DFT results

We ran HSE06 on rhombohedral Sr3CaN2H2 (#166) and found that its enthalpy of mixing ΔH_mix from the Fd-3m end members Sr2NH and Ca2NH is 13.46 meV per atom.